{"formula": "protolytic elimination of C2H6 from Ga(C2H5)F2 + HF to form GaF3 in the gas phase", "xc": "PBE0-D3(BJ)//ωB97X-D3(BJ)", "enthalpy change of the reaction at 298 K [kJ/mol]": -54.3}